{"compound": "fluorite MgF₂", "system": "uniaxial strain ∥ [110]: -2%", "method": "GGA-PBE", "electron band mass [mₑ]": 0.49}
{"compound": "hexagonal Na₂CO₃", "method": "mBJ", "electron band mass [mₑ]": 2.57}